Calculated properties

Crystal & Case & Method & Remark & Outward kinetic energy left to the SO3 once it has escaped (estimated after a recoil of 2.747 eV) [eV] \\
\hline
monolayer of MoS$_{2}$ to which 11.5 O per nm² have been added & recoil ejection of SO2 from the surface, COM kick to SO$_{2}$ along the outward normal, 2 S-O bonds to slab, group's S at depth 3.55 Å from topmost atom, A$_{cell}$ = 1.40 nm², T = 0 K & r2SCAN molecular dynamics & not checked against measurements; may be off, as the trajectory didn't conserve energy well & 0.08 \\